Simulation summary

1. Sr2AuP (space group R3m): r2SCAN meta-GGA density 5.245 g cm⁻³, average nearest-neighbour interatomic distance 3.088 angstrom, unit cell dimension a 4.440 angstrom, cell parameter along the c axis 22.43 angstrom, shortest Au nearest-neighbor distance 3.352 angstrom
2. orthorhombic CaCuLaPt (space group Amm2): HSE06 hybrid DFT heat of formation -0.7 eV/atom
3. monoclinic AuCl2CsIRb3 (space group Pm): r2SCAN+D3(BJ)-ATM (remark: without LO-TO splitting) ω_max(Γ) 132 cm^-1
4. tetragonal CrMo2Ta3 (space group P4/mmm): DFT (PBEsol) (remark: without LO-TO splitting) ω_max(Γ) 268 cm^-1
5. Cs2AcLaTeS3 (space group Pm): r2SCAN meta-GGA lowest zone-center optical phonon frequency (negative if imaginary) 32.67 cm^-1, average high-frequency dielectric constant 4.550, isotropically averaged refractive index n(λ → ∞) 2.133
6. zincblende BeSe (space group F-43m), under biaxial strain of -1.2% in the (111) plane: AM05 strain energy 2.878 meV/atom, average in-plane stress (σxx + σyy)/2 (tensile > 0) -2.338 GPa
7. YNiGa2 (space group R-3m), on the lattice of YNiSi2: r2SCAN+rVV10 in-plane ρ0 × λ (⊥ c) 10.18 10⁻¹⁶ Ω m², ρλ along the c-axis 29.43 10⁻¹⁶ Ω m²
8. rhombohedral PbSSeSn (space group R3m): r2SCAN meta-GGA (remark: doubtful) cell parameter along the c axis 20.77 angstrom, average nearest-neighbour interatomic distance 2.964 angstrom, minimum distance from S to its nearest neighbors 2.932 angstrom, distance from S to its farthest first-shell neighbor 2.989 angstrom
9. triclinic Al2N5PSi2Sr2 (space group P1): PET-OMAD-S (machine-learned potential) heat of formation -1.2 eV/atom
10. cubic Ba2O6SnTi (space group Fm-3m): MS2 heat of formation -2.9 eV/atom
11. rhombohedral MoSe6SnZr (space group R3): rVV10 C44 10.64 GPa, polycrystalline Poisson's ratio ν (Hill average) 0.279
12. rhombohedral ordered Mg0.5Hg0.5O (space group R-3m), -1% [1-100] uniaxial strain: HSE06 hybrid DFT atomic volume 13 Å³/atom
13. Mo5Ru3 (space group P4/mmm), on the lattice of Ta5Ru3: r2SCAN meta-GGA DOS within ~0.2 eV of EF 1.257 states/eV per atom
14. cubic PdSbV (space group F-43m), at 2.5 GPa: DFT (PBEsol) atomic volume 19 Å³/atom
15. L12-ordered CoNi3: EAM (force field) lowest zone-center optical phonon frequency (negative if imaginary) 210.9 cm^-1
16. cubic IK2O6Y (space group Fm-3m): rVV10 lowest zone-center optical phonon frequency (negative if imaginary) 77.51 cm^-1